Simulation summary

DFT-r2SCAN gives Ho11In6Si4 (space group I4/mmm) a shear elastic modulus of 45.8 GPa, a Young's modulus of elasticity of 114 GPa, a Poisson's ratio of 0.24, a density ρ of 8.34 g cm⁻³, a bulk modulus of elasticity of 73.0 GPa and a universal anisotropy index A^U of 0.06.
DFT-r2SCAN gives ordered Sr₁.₅Ca₁.₅Ga₂ (space group Amm2, no. 38) a shear elastic modulus of 10.2 GPa, a Young's modulus of elasticity of 27.5 GPa, a Poisson's ratio of 0.35, a density ρ of 3.47 g cm⁻³, a bulk modulus of elasticity of 30.0 GPa and a universal anisotropy index A^U of 7.6.